DFT results

AlH2(dmap) adsorbed on Al-terminated θ-CuAl2(001), dmap: 1-dimethylamino-2-propoxide by r2SCAN+rVV10//rev-vdW-DF2 (remark: the same calculation in rev-vdW-DF2 missed its lab check) => adsorption energy (negative if bound) -2.53 eV, formation energy (against Al(s), CH4(g), H2O(g), NH3(g) and H2(g)) 1.77 eV
pair of neutral Ar and La atoms in vacuum, head-on impact, CM-frame energies, lowest electronic state obtained by scalar-relativistic MP2 (remark: not checked against measurements; less sure, as one determinant describes the pair poorly) => distance of closest approach (at 3 eV) 2.198 Å